Crystal & Space group & Functional & Result \\
\hline
tetragonal MnFeZnGa & No. 119 & r2SCAN & resistivity times mean free path along worst axis 13.5 ×10⁻¹⁶ Ω m²; spin polarisation of current 60 % \\
monoclinic MnFePt$_3$ & No. 15 & r2SCAN & resistivity times mean free path along worst axis 20.6 ×10⁻¹⁶ Ω m² \\
CaSi2 & P63mc & r2SCAN & resistivity times mean free path along worst axis 74.2 ×10⁻¹⁶ Ω m² \\
orthorhombic LuPa$_2$O$_6$ & No. 71 & r2SCAN & resistivity times mean free path along worst axis 94.7 ×10⁻¹⁶ Ω m²; spin polarisation of current 100 % \\
monoclinic Fe$_2$CoNi$_8$ & No. 12 & r2SCAN & resistivity times mean free path along worst axis 11.0 ×10⁻¹⁶ Ω m²; spin polarisation of current 79 % \\
Ca2Cu3AuSn4 & P-4m2 & r2SCAN & resistivity times mean free path along worst axis 17.6 ×10⁻¹⁶ Ω m² \\
monoclinic NbNi$_3$P$_2$ & No. 6 & r2SCAN & resistivity times mean free path along worst axis 39.1 ×10⁻¹⁶ Ω m² \\
tetragonal Mg$_2$NbIr$_5$B$_2$ & No. 127 & r2SCAN & resistivity times mean free path along worst axis 35.2 ×10⁻¹⁶ Ω m² \\
3R-tantalum carbosulfide & No. 166 & r²SCAN+rVV10 & resistivity times mean free path along worst axis 118 ×10⁻¹⁶ Ω m² \\
triclinic Pd$_4$Cu$_7$Ag & No. 2 & r2SCAN & resistivity times mean free path along worst axis 11.2 ×10⁻¹⁶ Ω m² \\
tetragonal EuOsIrSi$_2$ & No. 119 & r2SCAN & resistivity times mean free path along worst axis 18.4 ×10⁻¹⁶ Ω m²; spin polarisation of current -18 % \\
monoclinic Zr$_2$TiTe$_4$ & No. 12 & r²SCAN+rVV10 & resistivity times mean free path along worst axis 66.5 ×10⁻¹⁶ Ω m² \\